First-principles data

Formula, Symmetry, System, Theory, Remark, Result
"4H-SiC(000-1) with one H on each top C atom, after adsorbing 12.2 O per nm²", -, "removal of one surface atom as CO2(g), surface unit cell of 0.98 nm²", RPBE//r2SCAN+rVV10, "not checked against measurements; a rebuilt layer, which a real surface needn't reach; an upper bound; on the hexagonally stacked one of this polytype's two terraces", "energy required for removal at the least strongly held site found, any ligands being taken from the surface 7.11 eV"
an O vacancy with added NH near the interface of amorphous HfO2 on amorphous SiO2, -, 5.5 Å into the amorphous SiO2 from interface 1, r2SCAN, one site in one model; not checked against measurements, "ΔE of passivation exchanging atoms with molecular N2 and H2 (negative means exothermic), EF = midgap of amorphous HfO2 -1.33 eV; ΔE for passivation by NH3 with H2 released, negative if exothermic, EF at mid-gap of a-HfO2 -0.34 eV"
TiSi2, Fddd, "S on Si's site, with a the shortest axis and c the longest", RPBE, not checked against measurements; a lower pair with a displaced host atom isn't counted, ΔEf relative to the most stable S site (Si-rich limit set by E_f = 0 for a native defect) 0.17 eV
theta-Al2O3, No. 12, "vacancy-Hf pair (Va_Al–Hf_Al), charge 0, spin 1, on the Al site with 4 O at a mean 1.77 Å and the Al site with 4 O at a mean 1.77 Å, about Cs symmetry, nucleus: Hf with 6 O at 1.83 to 2.28 Å, part of the defect, 3.36 Å from the atom with the most spin", r2SCAN on HSE06 geometries, the ground state is unsure; the isotropic part lacks core polarization, Hf-177 isotropic HFCC -0.05 MHz; ¹⁷⁷Hf anisotropic hyperfine parameter b (A∥ = a + 2b) 0.03 MHz
non-crystalline In–Ga–Zn oxide with [In]:[Ga]:[Zn] = 1:3:2, -, nearest metal to an H on metal at an O vacancy holding two H (charge 0), HSE06 on r2SCAN geometries, such values missed their lab check; a learned potential made the glass; some sites aren't minima in HSE06; some sites include a lasting rearrangement of the glass, "magnitude of the ⁷¹Ga quadrupole coupling constant C_Q, averaged over 10 sites where the metal is Ga 18.9 MHz; smallest absolute ⁷¹Ga NQCC (C_Q) across 10 sites where that atom is Ga 8.5 MHz; max abs(C_Q) of ⁷¹Ga for 10 sites with Ga as that atom 28.9 MHz; standard deviation (1σ) of the magnitude of the ⁷¹Ga quadrupolar coupling constant C_Q over 10 sites where that atom is Ga 7.3 MHz"
aqueous cleavage of the Ge-F bond of Ge(OH)3-F by F⁻, -, "plus 3 explicit H2O, etchant conc. 1 M, proceeding associatively", ωB97M-V/SMD//B3LYP-D4, this method missed its lab check, "gas-phase electronic contribution to the activation free energy at 25 °C 44.6 kJ/mol; solvation contribution to the Gibbs free energy of activation (implicit solvent, 25 °C) -2.8 kJ/mol; ZPE part of the Gibbs barrier (25 °C) -4.3 kJ/mol; thermal enthalpy contribution to the Gibbs free energy of activation at 25 °C -1.9 kJ/mol; −TΔ‡S (25 °C) 1.3 kJ/mol"
Ga-Zn-O in the amorphous phase (Ga:Zn at. ratio 1:2), -, "O atom (neighbours Ga at 1.84 Å (which has 4 O), Zn at 1.88 Å (4 O), Zn at 1.90 Å (4 O)), melt-quench model no. 5, without defects, 1 eV smearing, energy calibration from the experimental ZnO peak position", r2SCAN with half a core hole, such values missed their lab check; a learned potential made the glass, "E_onset (O K-edge, σ = 0.25 Mb) 532.33 eV; center of mass of the O K-edge XAS spectrum between 528 and 548 eV 538.95 eV; O K-edge XANES peak energy (peak 1 of 4) 535.1 eV; O K-edge XAS peak position (peak 2 of 4) 537.1 eV; hν at O K-edge XAS peak 3 of 4 539.8 eV; X-ray absorption peak energy Ep (O K edge, 4th of 4 peaks) 546.1 eV"
Si2N2O, Cmc21, "F on O's site next to N on O's site, charge +1, spin 1/2, about Cs symmetry, nucleus: N with 3 Si at 1.72 to 1.73 Å, 2.76 Å from the atom with the most spin, mean of 2 alike", HSE06, -, principal component of A(¹⁴N) with the smallest absolute value 0.06 MHz; ¹⁴N principal hyperfine coupling constant (middle by magnitude) 0.19 MHz; ¹⁴N HFC tensor principal value of greatest magnitude 5.94 MHz; core spin-polarisation contribution to the ¹⁴N Fermi contact term -1.76 MHz
4H-SiC (P63mc) at a substitutional Mg doping level of 7.6×10²⁰/cm³ (1.56% of C lattice sites), -, "supercell with periodic neutral dopants, hexagonal site, 4 nearest-neighbour Si, lattice vectors of the undoped host (r2SCAN), site symmetry m, scalar-relativistic (no SOC)", HSE06 on r2SCAN geometries, "not checked against measurements; another form is close in energy, and other methods may prefer it", "vVB/vVB,0 after unfolding, at the one-hole-per-dopant energy 0.86; unfolded VB spectral weight retention at the one-hole-per-dopant level 80 %; Mg share of the valence band at the Fermi level for one hole per dopant 0.5 %; valence-band character on the replaced host atom in the undoped crystal at the one-hole-per-dopant Fermi level 1.2 %"
Ti_Si at the Σ3 (112)[1-10] STGB in fluorite-structured CoSi2, -, "most open Si substitutional site, solute coverage 1/1.04 nm⁻²", r2SCAN, not checked against measurements, E_seg relative to a substitutional site in bulk CoSi2 (negative if bound) -0.14 eV
Er-substituted polar orthorhombic HfO2 with Er on 6.25% of cation sites and 1.56% of the O sites vacant to compensate it, -, "(001)-oriented film at -2% epitaxial strain, biaxial, one Hf30Er2O63 special quasirandom structure, uniform switching in which polar layers become spacers and vice versa", r2SCAN+rVV10, 4f levels left out, volume per cation at the transition state 32.50 Å³; calculated band gap (at the transition state) 4.21 eV
organosilicate glass (SiCOH) with CH3/Si = 1 (Si22C22O33H66 model), -, "reaction Si-O + CH3OH → Si-OCH3 + H-O of one molecule with one Si-O bond, scission of a representative 1.63 Å bond, with 3 O and 1 C around the attacked silicon and 2 Si subtending 130° at the leaving oxygen", r2SCAN+rVV10, the glass is a bond-switching model, ZPE correction to the energy of the reactant complex (relative to the isolated molecule and pristine glass) 0.06 eV; ZPE(TS) − ZPE(free gas) − ZPE(empty glass) -0.03 eV; ZPE-corrected minus uncorrected reaction energy (both measured from the free gas and the empty glass) 0.06 eV
"Ru(0001), with a full layer of H in fcc hollows", -, "C atom (in C12H31MoN4, which has no bond to the surface; bonded to 3 H and N; C-N 1.45 Å) of reacted Mo(NtBu)2(NMe2)2 (turned into C12H31MoN4 (with H from the slab, with no bond to the surface)), coverage 0.63 per nm²", r2SCAN ΔSCF on r2SCAN+rVV10 geometries, "its lab check passed, but had no case like this; other products may be lower; a charge-transfer final state, so the main line may lie higher", C 1s core-level binding energy relative to EF (calibrated against one experimental peak) 285.92 eV
non-crystalline In–Ga–Zn oxide with [In]:[Ga]:[Zn] = 4:1:1, -, "O atom (bonded to 3 In; 3.38 Å from the defect) at an O vacancy (charge 0; the missing O was bonded to 3 In; nearest metals In at 1.5 Å, In at 2.3 Å, In at 2.8 Å, In at 3.8 Å and In at 3.9 Å)", LAK on r2SCAN geometries, such values missed their lab check; a learned potential made the glass; includes a lasting rearrangement of the glass, C_Q(¹⁷O) 2.03 MHz
substitutional Ti on the Al site of the Σ9(221)[1-10] symmetric tilt grain boundary in CsCl-type RuAl, -, areal solute density 1.25 atoms/nm², PBEsol + Landauer transport, the same calculation in r2SCAN missed its lab check on pure metals' clean boundaries; the solute hardly binds there; the solute's site lies off the boundary plane; may not be converged, ΔRA relative to the clean boundary 0.088 fΩ m²; areal resistance 0.907 fΩ m²; average electron reflection coefficient 55.5 %; ballistic Landauer conductance per unit area 0.6124 ×10¹⁵ S/m²
MoSi2, No. 139, vacant Si site, r2SCAN, this method missed its lab check on diffusion in compounds; may not be converged with the cell's size, effective defect formation energy in the stoichiometric compound at 300 °C 2.39 eV
ordered Hf0.5Zr0.5O2, No. 7, "vacancy-Ta pair (Va_O–Ta_Hf), alloy with ordered site occupancies, energetically preferred defect structure taken separately for each charge", HSE06, not checked against measurements, "minimum eigenvalue of the elastic dipole tensor P(q = +3), electron chemical potential at the VBM (positive for a defect that expands the host) -9.4 eV; second-largest principal value of the elastic dipole tensor Pij at q = +3 with the Fermi level at the valence band edge (positive sign for expansion) 0.7 eV; P1 in the +3 charge state for EF = Ev (elastic dipole principal values ordered P1 ≥ P2 ≥ P3, positive for dilatation of the crystal) 8.7 eV"
clean GaAs(110), -, "reaction AsH3(g) → AsH2* + H* (dissociative adsorption; AsH2 goes to the Ga atom and H to the P atom) at two bonded surface atoms (bare Ga and bare P), 1.35 nm² cell", RPBE//r2SCAN+rVV10, not checked against measurements, reactant adsorption energy (negative if bound) -0.05 eV; E_rxn (product vs. separated reactants) 0.80 eV; E_rxn at the most stable site found (product vs. separated reactants) -0.51 eV
aqueous-phase scission of the silicon–oxygen bond in SiF3-OSiH3 (a molecular model for SiO2) by H3PO4, -, "etchant 1 mol dm⁻³, 1 additional explicit solvent water, associative mechanism", ωB97M-V/C-PCM//B3LYP-D4, "this method missed its lab check; in ωB97M-V/SMD it lies below a neighboring minimum, so is no barrier from that side", "Gibbs energy of activation Δ‡G for TS1 measured from the isolated reactants (formation of the Si-O bond, 25 °C) 25.5 kJ/mol; G_rel of the 3rd TS (H transfer, T = 25 °C, zero at separated reactants) 33.1 kJ/mol"
bilayer of GaSe-type GaInSe2 (Se-In-Ga-Se from the bottom) on SnSe2 midway between AbC AbbA and AbC BccB stacking, -, "registry given bottom first, anions in caps, strained to a shared lattice constant a", HSE06-D3(BJ) on r2SCAN+rVV10 geometries, "not checked against measurements; sensitive to the layer spacing, which this method didn't relax", energy relative to AbC AbbA stacking 28.87 meV per unit cell
second transition state in the aqueous oxidation of the Si-Si bond of SiH(OSiH3)(SiH3)-SiH3 (a cluster model of silicon's native oxide) by H2O2 with F⁻, -, "3 further explicit waters, etchant at 1 mol/L, its parts already together, multistep oxidation; at this point: Si-O forms, Si-Si breaks, O-O breaks and H transfer", ωB97M-V/SMD//B3LYP-D4, -, bond order (Wiberg) of the Si–Si linkage to the departing fragment 0.77; IAO charge on the central Si atom 0.91 e; q_IAO(leaving Si) 0.32 e
a bilayer of ZrSSe (S-Zr-Se from the bottom) on ZrSSe (Se-Zr-S from the bottom) in AcB CaB stacking, -, "sites lettered from the bottom, anions in capitals", optB86b-vdW, not checked against measurements, valence band edge referenced to the upper vacuum level -5.956 eV; vacuum-aligned CBM (top-side vacuum reference) -5.363 eV
interfacial Al at coincident Ir(111)/Ti(0001), -, "one solute atom per 1.02 nm², with Ti strained 2.7% and 2.7% to fit a 16:13 surface-cell match at 13.9° rotation", PBEsol, "the same calculation in r2SCAN missed its lab check; an idealized interface, with no sites tried inside the Ti; the interface's composition is only metastable; a lower structure may exist; the conductor would break within itself first", "Rice-Wang strengthening energy per solute atom (positive = strengthening, negative = embrittling), solute remaining on the Ti surface 1.54 eV"
hydroxyl-covered (0001) facet of hexagonal-phase La2O3 (10.0 OH/nm²), -, "band of the antisymmetric La-O stretch of OH bonded to three La (mixed with the bend of OH bonded to three La; 4 modes per cell), 1.2 nm² supercell", PBEsol, one of several forms of this termination, ⟨d⟩ of the stretching bonds 2.480 Å
GaN(0001) with 75% of the surface Ga atoms terminated by OH and 25% by H2O, -, "etch step *Ga + *OH + HBr(g) → *Ga-Br + H2O(g) (HBr turning OH into H2O), surface unit cell of 1.05 nm²", r2SCAN+rVV10, "not checked against measurements; other bonds change too; the polar slab has an unscreened field; the surface is metastable, as it has a lower form", "reaction energy at infinite separation of both reactants and products -0.50 eV; reaction energy to the adsorbed products, referenced to the separated reactants, excluding desorption -0.77 eV"
hydrogen-passivated Si0.5Ge0.5(100)-2×1 surface with a single H bonded to every dimer atom, -, "etch step (*Si)2Si(OH)2 + H2O(g) + H2O(g) → (*Si)Si(OH)3 + *SiH + H2O(g) (H2O breaking the Si-Si back bond, with a second H2O as the proton's relay; once the site has reacted with 1 H2O), initial coordination shell of Si: two O at 1.64 and 1.65 Å, two Si at 2.36 and 2.36 Å, rupture of the 2.36 Å bond, supercell area 1.22 nm²", transition-state theory on RPBE//r2SCAN+rVV10, r2SCAN+rVV10 missed its lab check on barriers; one random arrangement of the alloy, log10(k/s⁻¹) for barrier crossing from the adsorbed state at 25 °C -19.4; log10(k/s⁻¹) for barrier crossing from the adsorbed state at 250 °C -6.3; log10(k/s⁻¹) for barrier crossing from the adsorbed state at 600 °C 0.5
In-Ga-O in the amorphous phase (In:Ga at. ratio 1:5), -, "Ga atom (bonded to 4 O; 3.66 Å from the defect) at interstitial H (charge +1; as a hydroxyl; nearest metals Ga at 2.3 Å, In at 2.4 Å, Ga at 2.5 Å, In at 2.7 Å and Ga at 2.8 Å)", LAK on r2SCAN geometries, such values missed their lab check; a learned potential made the glass, C_Q (e²qQ/h) of ⁷¹Ga 26.4 MHz
Al(CH3)3 adsorbed on the Al-terminated Al3Ti(110) surface pre-covered by 6.4 I nm⁻², -, 1.4 nm² surface supercell, optB88-vdW//rev-vdW-DF2, the same calculation in rev-vdW-DF2 missed its lab check on clean surfaces; an adsorbed state may be short-lived; the layer has a lower arrangement that the search missed; it binds differently on the clean surface, ΔE_ads relative to the clean surface (positive = weaker adsorption) 0.26 eV
the reaction SiH2I2* → SiH2I* + I* on Si-terminated TaSi2(10-12) precovered with 3.9 N(CH3)2 per nm², -, 1.53 nm² cell, harmonic transition-state theory on optB88-vdW//rev-vdW-DF2, "the same calculation in rev-vdW-DF2 missed its lab check on clean surfaces' barriers; an adsorbed state may be short-lived; it may split as it lands; the layer rearranges into a higher form than its reference, and a lower one may exist; only an estimate, as no saddle converged", log10 of the forward rate coefficient in s⁻¹ at 200 °C 2.6; log10 of the forward rate coefficient in s⁻¹ at 300 °C 4.2; log10 of the forward rate coefficient in s⁻¹ at 400 °C 5.4
lattice diffusion of O in W, -, -, r2SCAN, this method missed its lab check, ΔE_sub of O relative to the most stable O state there 0.28 eV; energy penalty for interstitial occupancy by O relative to its most stable state there 0.00 eV
Ga-Zn-O in the amorphous phase (Ga:Zn at. ratio 2:1), -, "Ga atom (bonded to 5 O; to 4 O without the defect; 3.00 Å from the defect) at an O vacancy holding two H (charge 0; as two H on metals; the missing O was bonded to 2 Ga and 1 Zn; nearest metals Ga at 1.7 Å, Zn at 1.8 Å, Ga at 2.1 Å, Ga at 3.0 Å and Ga at 3.3 Å)", r2SCAN, not checked against measurements; a learned potential made the glass; with the core hole its sign may differ, initial-state gallium 1s core-electron binding energy minus its mean value in the film without defects -0.35 eV; defect-induced initial-state shift in the Ga 1s binding energy of the same atom -0.25 eV
amorphous InGaZnO4 with 6.9 OH per nm², -, "band of the O-H stretch of hydrogen-bonded OH bonded to Al and In (one mode per cell) at the reacting site after the step O-AlCl2* + H2O → O-AlCl(OH)* + HCl (earlier: AlCl3 monomer binds at O-H and loses Cl as HCl), 1.2 nm² cell", r2SCAN+rVV10, "one small patch, and a learned potential made the glass; noisy force constants; the product may have lower forms", Cartesian spring constant between the bonded atoms along the internuclear axis 37.7 eV/Å²